Calculated properties

formula & system & functional & remark & ¹⁷O quadrupole coupling constant (C_Q) [MHz] \\
\hline
amorphous InGaZnO4 (cooled at 270 K/ps) & O atom (bonded to 1 In, 1 Ga and 2 Zn; 2.86 Å from the defect) at interstitial H (charge -1; as a hydroxyl; nearest metals In at 2.6 Å, In at 2.7 Å, Ga at 2.8 Å, In at 2.8 Å and In at 3.0 Å) & LAK on r2SCAN geometries & such values missed their lab check; a learned potential made the glass; metals trap two of the electrons, and in HSE06 such forms are almost never as stable as charge +1; includes a lasting rearrangement of the glass & -3.04 \\